crystal & symmetry & theory & result \\
\hline
tetragonal Al3InAs4 & I-42m, #121 & LDA & highest Γ-point phonon frequency of the simulation cell 375.2 cm-1 \\
rhombohedral Ga3PO7 & R3m, #160 & r2SCAN+D4 & highest Γ-point phonon frequency of the simulation cell 1144 cm-1 \\
orthorhombic silicon ditelluride (SiTe2) & Ibam, #72 & rVV10 & highest Γ-point phonon frequency of the simulation cell 379.8 cm-1 \\
monoclinic Zn2Cd4SeS3Te2 & C2, #5 & r2SCAN & highest Γ-point phonon frequency of the simulation cell 279.3 cm-1; ΔH_mix relative to Cd2ZnS2Te (Imm2) and Cd2ZnSe2Te (Imm2) 1.732 meV/atom \\